Simulation summary

| compound | symmetry | case | method | theoretical minimum direct band gap [eV] |
|---|---|---|---|---|
| triclinic C18H10F3NO6S4 | P-1 | at 3 gigapascals | r2SCAN+D3(BJ) | 1.049 |
| hexagonal Ba3RhC3N3 | P63/m | +1.6% uniaxial deformation along [11-20] | HSE06 | 1.540 |